Ni2SnSb (P-6m2), (11-20) surface, 7.8 Å film by LDA (remark: doubtful: it includes the strain energy of another functional's geometry) → surface formation energy 1.47 J/m^2